Calculated properties

Al<sub>7</sub>O<sub>23</sub>P<sub>5</sub> (P1)
functional: r²SCAN
mean atomic volume: 14 Å^3/atom

Pd5Ga2O8 (C2/m)
functional: r²SCAN
mean atomic volume: 12 Å^3/atom

C<sub>2</sub>CuZn<sub>3</sub> (P3m1)
functional: r²SCAN
mean atomic volume: 13 Å^3/atom

C<sub>2</sub>Mo<sub>3</sub> (R-3m)
functional: r²SCAN
mean atomic volume: 12 Å^3/atom